Calculated properties

hydroxylated monoclinic HfO2(-111), with 2.3 terminal OH and 2.3 bridging OH per nm², band of the Hf-F stretch of F bonded to Hf and Mo (one mode per cell) at the reacting site after the step O-MoF5* + H2O → O-MoF4(OH)* + HF (earlier: MoF6 binds at O-H and loses F as HF), 1.3 nm² cell / r²SCAN+rVV10 (remark: not checked against measurements; other bonds also changed, which the equation doesn't show; the product may have lower forms; less sure, as it couples to atoms that were held) / IR intensity per cell with the field normal to the surface: 4.3 km/mol
amorphous In-Ga-Zn oxide (In:Ga:Zn = 4:1:1), O atom (bonded to 2 In, 1 Ga and 1 Zn; to 2 In and 1 Ga without the defect; 1.76 Å from the defect) at an O vacancy holding one H (charge -1; as H on metal; the missing O was bonded to 2 In, 1 Ga and 1 Zn; nearest metals Zn at 2.0 Å, In at 2.2 Å, In at 2.3 Å, Ga at 2.5 Å and Ga at 3.3 Å) / LAK on r²SCAN geometries (remark: such values missed their lab check; a learned potential made the glass; it may ionize in a larger cell; metals trap two of the electrons, and in HSE06 such forms are almost never as stable as charge +1) / nuclear quadrupole coupling constant C_Q of ¹⁷O: -2.25 MHz
zinc blende ZnO with Li on 4.17% of the cation sites and Y on 4.17% of the cation sites, stress-free, one quasi-random Zn44Li2Y2O48 cell / r²SCAN+rVV10 (remark: not checked against measurements) / energy difference from the wurtzite phase, E − E<sub>wurtzite</sub>: 30.7 meV per formula unit
the aqueous cleavage of the Si-O bond of Si(OH)2F-OSi(OH)3 (a cluster model of SiO2) by H3PO4, 1 further explicit water, etchant at 1 mol/L, associative path / r²SCAN-D4/SMD//B3LYP-D4 (remark: this method missed its lab check) / Gibbs free energy of the reactant complex relative to the separated reactants at 25 °C: -7.4 kJ/mol / free energy of intermediate 1 (adduct) at 25 °C with respect to the separated reactants: 14.3 kJ/mol / Gibbs free energy of the second transition state (H transfer) relative to the separated reactants at 25 °C: 41.5 kJ/mol / second-intermediate free energy referenced to the free reactants (adduct, 25 °C): 45.9 kJ/mol / ΔG(TS3, Si–O cleavage) vs. separated reactants at 25 °C: 49.9 kJ/mol / relative free energy of the product complex (PC) at 25 °C, with the sum of the isolated reactants set to zero: 13.9 kJ/mol
4H-silicon carbide, vanadium-for-Si substitution complexed with an interstitial H atom, hexagonal Si site, spin moment 2 μB in charge state 0 and 1 μB in charge state -1, metastable in charge state 0 / DD-r²SCAN (remark: a lower electronic state was found; other motions may carry the capture; the carrier moves to other atoms on the way, and a lower barrier may exist; one vibration describes it poorly; such barriers missed their lab check, and real ones can be far lower) / Marcus hole-capture barrier, q = -1: 0.04 eV
aqueous [TiF(OH)(H<sub>2</sub>O)<sub>4</sub>]⁺ ion, geometry: octahedral, multiplicity: 2 / ωB97M-V/SMD//B3LYP-D4 with no outer waters / E<sub>HOMO</sub>: -8.423 eV / LUMO eigenvalue (state may have diffuse character): 0.434 eV / continuum solvation free energy ΔG<sub>solv</sub>: -330.4 kJ/mol / dipole moment relative to the centre of mass: 5.19 D
gaseous Y(NCO)3, name: tris(isocyanato)yttrium / binary-encounter-Bethe (BEB) theory on Hartree-Fock orbitals with an ωB97M-V threshold (remark: not checked against measurements) / electron-impact total ionization cross section (TICS) at 100 eV: 15.4 Å² / electron-impact total ionization cross section (TICS) at 200 eV: 13.2 Å² / electron-impact total ionization cross section (TICS) at 500 eV: 8.22 Å² / electron-impact total ionization cross section (TICS) at 1000 eV: 5.10 Å²
the reaction CHCNH2* → CHCNH* + H* on Al/Cu-terminated η2-CuAl(001) (axes b < c < a) / r²SCAN+rVV10//rev-vdW-DF2 (remark: not checked against measurements) / ΔE<sub>rxn</sub> (species adsorbed separately): 0.03 eV
cubic gold (Au) [Fm-3m], Mg<sub>Au</sub>–Vac<sub>Au</sub> pair, at the global minimum of its migration energy profile / RPBE (remark: a rival form or path lies close; the same calculation in PBEsol missed its lab check) / V<sub>rel</sub>: -8.2 Å³
adsorbate-free Ru(0001), band of the umbrella of CH3 bonded to three Ru (one mode per cell) at the reacting site before the step Me* → CH2* + H* (earlier: Me is adsorbed alone), 1.0 nm² supercell / DFT (PBEsol) (remark: not checked against measurements) / IR intensity per cell with the field normal to the surface: 25 km/mol
p(2×2) asymmetric-dimer reconstruction of clean Ge(100), surface Ge atom (bonded to 3 Ge, and to N of the adsorbate; 0.5 Å below the adsorbate-free surface's top heavy atom) beside intact adsorbed trisilylamine, surface coverage 0.78 nm⁻² / r²SCAN+rVV10 (remark: at best metastable, as a reacted form is lower) / shortest Ge-Ge bond distance: 2.49 Å / maximum bond distance r<sub>max</sub>(Ge–Ge): 2.57 Å / bond length between surface Ge and adsorbate N: 2.21 Å
TiO<sub>2</sub>-terminated (001) face of tetragonal SrTiO<sub>3</sub>, bare to begin with, after each of 5.0 O per nm² is replaced by 2 Cl, reaction O(surface) + 2 HCl(g) → 2 Cl(surface) + H2O(g), surface unit cell of 1.21 nm² / rev-vdW-DF2//r²SCAN+rVV10 (remark: not checked against measurements; a rebuilt layer, which a real surface needn't reach) / mean energy of reaction for building up this coverage from zero: -1.38 eV / avg. reaction energy, initial coverage 2.5 nm⁻², final coverage as stated: -1.05 eV
amorphous ternary oxide containing indium and zinc in a mole ratio of 1 to 2, O atom (neighbours In at 2.06 Å (which has 5 O), In at 2.08 Å (4 O), In at 2.09 Å (5 O)), pristine structure from quench run 2, 1 eV line broadening, absolute energy scale set by the measured peak of ZnO / r²SCAN with a full core hole (remark: such values missed their lab check; a learned potential made the glass) / oxygen K-edge photoabsorption onset (defined by σ reaching 0.25 Mb): 531.56 eV / center of mass of the O K-edge XAS spectrum between 528 and 548 eV: 538.19 eV / 1st peak energy in O K-XANES (of 2 peaks): 533.2 eV / photon energy of O K-edge absorption peak 2 of 2: 537.1 eV
HCl on Si-terminated NbSi<sub>2</sub>(10-12) with 3.9 preadsorbed SiCl per nm², 1.53 nm² surface supercell / rev-vdW-DF2 / Cl–H bond length in the adsorbate: 1.30 Å
(111) BaF<sub>2</sub>, reaction Ba* + 2 F* + 2 NH3(g) → Ba vacancy + BaF2(NH3)2(g) at a top Ba atom (originally bonded to 7 F), surface unit cell of 1.48 nm² / ωB97M-V//r²SCAN+rVV10 (remark: not checked against measurements) / overall energy of reaction per atom etched: 4.83 eV
zinc-blende SiGe [F-43m], interstitial vanadium atom, an ordered alloy, charge 0, spin 1/2, about C3v symmetry, nucleus: V with 4 Si at 2.42 to 2.53 Å and 6 Ge at 2.78 to 2.85 Å, part of the defect and with the most spin / DD-PBE0 on HSE06 geometries (remark: transition-metal guests' couplings missed their lab check; the ground state is unsure; the orbital term is left out, and may be large) / isotropic hyperfine constant a<sub>iso</sub> of vanadium-51: -68.9 MHz / A<sub>dip</sub>(⁵¹V) (A<sub>∥</sub> = A<sub>iso</sub> + 2A_dip): 36.6 MHz
hexagonal gallium nitride, Ca<sub>Ga</sub>–Mg<sub>Ga</sub> pair, charge -1, spin 1/2, about Cs symmetry, nucleus: Ga with 4 N at 1.93 to 1.94 Å, 1.93 Å from the atom with the most spin, mean of 2 alike / DD-PBE0 on HSE06 geometries / ⁶⁹Ga quadrupolar coupling constant C<sub>Q</sub>: 11.7 MHz / Voronoi spin population of the atom: -0.006 electrons
tetragonal (P42/nmc) Hf0.75Zr0.25O2 with Mg on 3.12% of the cation sites and compensating vacancies on 1.56% of the O sites, stress-free, one quasi-random Hf23Zr8MgO63 cell / DFT (PBEsol) (remark: not checked against measurements) / mean optical dielectric constant: 5.21
CoSi2 [Fm-3m], Ir migration by the vacancy mechanism, on Co's site, paired with a vacancy of Co, rich limits set by the pure elements or spontaneous vacancies, ignoring other compounds / optB86b-vdW on r²SCAN geometries (remark: the same calculation in r2SCAN missed its lab check; an upper bound; diffusion in real samples may be far faster) / activation energy of diffusion with equilibrium vacancies, Co-rich: 4.38 eV / activation energy of diffusion with equilibrium vacancies, Si-rich: 3.04 eV
amorphous indium gallium zinc oxide with an atomic ratio of In:Ga:Zn = 10:1:1, O atom (bonded to 3 In; 3.95 Å from the defect) at interstitial H (charge -1; as a hydroxyl; nearest metals Ga at 2.7 Å, Zn at 2.7 Å, In at 2.8 Å, In at 3.0 Å and In at 3.2 Å) / HSE06 on r²SCAN geometries (remark: such values missed their lab check; a learned potential made the glass; it may ionize in a larger cell; metals trap two of the electrons, and in HSE06 such forms are almost never as stable as charge +1; includes a lasting rearrangement of the glass) / nuclear quadrupole coupling constant C_Q of ¹⁷O: 4.99 MHz
HZO (HfZrO<sub>4</sub>) [Pc], F<sub>O</sub>–La<sub>Zr</sub> pair, ferroelectric orthorhombic phase with alternating (001) planes of Hf and Zr, q = 0, at the O site neighboring 2 Zr at 2.04–2.16 Å and 1 Hf at 2.13 Å / DFT (r2SCAN) / Bader effective charge of an individual O atom at a distance of 2.4 Å from the defect center: -1.31 e / average Bader charge of 2 O atoms 2.6 Å from the defect center: -1.34 e / Bader effective charge of an individual O atom at a distance of 2.7 Å from the defect center: -1.31 e / Bader effective charge of an individual Zr atom at a distance of 2.9 Å from the defect center: 2.67 e / Bader effective charge of an individual Hf atom at a distance of 2.9 Å from the defect center: 2.65 e / average Bader charge of 3 O atoms 3.0 Å from the defect center: -1.33 e
bond scission in Si<sub>3</sub>H<sub>8</sub>* yielding SiH<sub>3</sub>SiHSiH<sub>3</sub>* + H* on Si-terminated NiSi<sub>2</sub>(111) after adsorption of an additional 15.6 Si atoms nm⁻², 1.15 nm² surface supercell / harmonic transition-state theory on optB88-vdW//rev-vdW-DF2 (remark: the same calculation in rev-vdW-DF2 missed its lab check on clean surfaces' barriers) / log10 of the forward rate coefficient in s⁻¹ at 200 °C: 5.9 / log10 of the forward rate coefficient in s⁻¹ at 300 °C: 7.1 / log10 of the forward rate coefficient in s⁻¹ at 400 °C: 8.0 / log10 of the reactive sticking probability at 300 °C: -4.8
a Si vacancy near the interface of nitrided SiO2 on Si0.75Ge0.25(110) strained to Si, 2.7 Å into the Si0.75Ge0.25 from interface 1, at a site bonded to 2 Ge + 2 Si, Fermi level at the VBM of Si0.75Ge0.25, against Si / HISS (remark: one site in one model; a nearby site is lower; a lower state of another sort isn't counted; includes a wider rearrangement of the stack; its rebonding leaves an atom further out short of a bond; not converged with the cell's size; not checked against measurements) / ΔE<sub>f</sub>, charge state +2: 3.11 eV / ΔE<sub>f</sub>, charge state +1: 2.90 eV
monoclinic gallium oxide, S<sub>O</sub>–S<sub>O</sub> pair, most favourable atomic arrangement for each defect charge / hybrid DFT (HSE06) (remark: the pair may not be bound; not checked against measurements) / lowest eigenvalue of the elastic dipole tensor in charge state 0 (positive for lattice expansion): 18.6 eV / intermediate principal elastic dipole component, charge 0 (sign convention: positive = expansive): 24.3 eV / maximum eigenvalue of the elastic dipole tensor P<sub>ij</sub> for q = 0 (positive = expansive): 35.5 eV
polar orthorhombic (Pca21) HfO<sub>2</sub> with Ti on 12.5% of the cation sites, (111) epitaxial film, biaxial strain of +2%, alloy modelled by one Hf<sub>28</sub>Ti<sub>4</sub>O<sub>64</sub> SQS, spatially uniform switching where the spacer layers turn polar and the polar layers turn into spacers / r²SCAN+rVV10 (remark: this method missed its lab check; real films switch at far lower fields) / intrinsic E<sub>c</sub> from the steepest slope of the path (forward): 7.9 MV/cm / E<sub>c</sub>,int from the path's maximum slope, backward direction: 7.5 MV/cm
Ar diffusion in Rh (bulk) / RPBE (remark: the same calculation in r2SCAN missed its lab check) / energy penalty for substitutional occupancy by Ar relative to its most stable state there: 0.00 eV / relative energy of the substitutional Ar–vacancy pair on Rh sites, referenced to the most stable Ar state there: 0.38 eV
Hf<sub>0.5</sub>Zr<sub>0.5</sub>O<sub>2</sub> in the polar orthorhombic phase (space group Pca2_1, No. 29) with uncompensated V_O on 1.56% of O sites, (111) film, biaxial strain ε = -2%, one Hf<sub>16</sub>Zr<sub>16</sub>O<sub>63</sub> quasirandom cell, lowest-lying unconstrained +P to −P path found, 32 f.u. / DFT (PBEsol) (remark: not checked against measurements; a path that begins at a vacancy wasn't tried) / activation barrier for ferroelectric switching: 25.9 meV per formula unit
otherwise H-covered Si(001)-2×1 with a top layer of Ge, band of the twist of SiH2 bonded to two Ge (one mode per cell) at the reacting site before the step SiH2* → Si* + H2(g) (bridging the two atoms of one dimer (Ge and Ge)), 2.4 nm² supercell / DFT (PBEsol) (remark: not checked against measurements) / IR intensity per cell with the field normal to the surface: 0.0 km/mol
orthorhombic molybdenum trioxide, Br<sub>O</sub> defect, Wyckoff position 4c, 1-fold coordinated by Mo, mean distance 1.67 Å, elemental reservoirs / hybrid DFT (HSE06) (remark: a lower state may be missing; not checked against measurements) / formation energy (E<sub>F</sub> = E<sub>g</sub>/2): 2.03 eV / q minimizing the formation energy E<sub>f</sub>(q) at E<sub>F</sub> = E<sub>g</sub>/2 above the VBM: 1 e / charge-state +1 formation energy (E<sub>F</sub> at the VB maximum): 0.27 eV / charge-state 0 formation energy (E<sub>F</sub> at the VB maximum): 2.69 eV
single He atom inserted into amorphous TiN, in one cell, at the highest saddle of the easiest endless path, with nearby atoms N 1.96, N 2.01, N 2.13, Ti 2.14, Ti 2.16, Ti 2.17 Å away, without zero-point energy / DFT (r2SCAN) (remark: not checked against measurements; for H in metallic glasses such barriers are mostly above the measured ones; a learned potential made the glass) / solution energy plus diffusion barrier per atom, from He gas: 2.79 eV / activation energy for diffusion Q<sub>d</sub>: 2.17 eV
the aqueous reaction CH3C(O)OOH + [SiF3(BH3)]⁻ → CH3COOH + [SiF3(OBH3)]⁻, undissociated molecules at 1 mol/L in pure water, no explicit solvent / r²SCAN-D4/SMD//B3LYP-D4 (remark: checked against only a few measurements) / ΔG<sub>rxn</sub> at 25 °C: -437.5 kJ/mol
Sc- and Mo-codoped o-ZrO<sub>2</sub> (Pca2₁), Sc at 12.5% and Mo at 6.25% of the cation sublattice, no applied stress, one SQS realization with cell contents Zr<sub>26</sub>Sc<sub>4</sub>Mo<sub>2</sub>O<sub>64</sub> / r²SCAN+rVV10 / one third of the trace of the static dielectric tensor at fixed strain: 26.5 / ε<sub>11</sub>^S (static, a = long axis): 21.3 / static dielectric tensor component ε<sub>22</sub> at constant strain: 28.5 / clamped static relative permittivity along the polar axis c: 29.8